First-principles data

At the HSE06 level, SnZrSr2O6 (space group No. 25) shows a computed E_g^dir of 5.524 eV. According to HSE06, In2Ir2Rh4BC (space group No. 139) has a DOS near E_F (about ±0.2 eV) of 0.397 states/eV per atom. According to r2SCAN+D3(BJ), Mo2TiS8 (space group No. 164) has a computed E_g^dir of 0.399 eV. According to PET-OMat-S (machine-learned potential), InMg2SrGe (space group No. 107) (under 1.5 GPa) has an atomic volume of 25 Å3/atom. According to LDA, SnZn3Ir4 (space group No. 139) has a formation energy per atom of -0.2 eV atom⁻¹. At the HSEsol level, Pd5GaP (space group P4/mmm) shows a computed band gap of 0.0 eV. At the HSE06 level, Ag6SrSi2 (space group No. 123) (remark: without LO-TO splitting) shows a top zone-centre optical mode of 385 cm⁻¹. According to OFR2, Ru5Mo2Nb3 (space group No. 123) has a computed band gap of 0.0 eV. According to optB88-vdW, 1T-niobium ditelluride (space group No. 164) (-1.6% uniaxial strain parallel to [11-20]) has a DOS near E_F (about ±0.2 eV) of 0.701 states/eV per atom, a ⟨v_F⟩ of 4.068 10⁵ m/s, an energy difference ΔE with respect to the unstrained lattice of 1.923 meV per atom and a tension-positive uniaxial stress of -1.371 GPa. According to PET-MAD-S 1.6 (machine-learned potential), AuV5C2 (space group No. 71) has a bulk modulus of 218 GPa. At the AM05 level, ZnRh2Nb (space group No. 225) shows a computed band gap of 0.0 eV. At the HSE06 level, Cu2NaKRb2As2 (space group No. 6) shows an atomic volume of 29 Å3/atom. At the PBEsol level, Al2In3P3As2 (space group No. 8) shows a formation energy per atom of -0.3 eV atom⁻¹. According to HISS, Sc4Sb2AsP (space group No. 164) has a computed band gap of 0.0 eV. According to r2SCAN, Pd2MgSi2 (space group No. 63) has a computed band gap of 0.0 eV. According to r2SCAN, beta-Pt3Nb (-3.6% equibiaxial strain in (010)) has a DOS near E_F (about ±0.4 eV) of 0.484 states/eV per atom, an energy difference ΔE with respect to the unstrained lattice of 62.94 meV per atom and an average of the two in-plane principal stresses (tension taken as positive) of -17.15 GPa.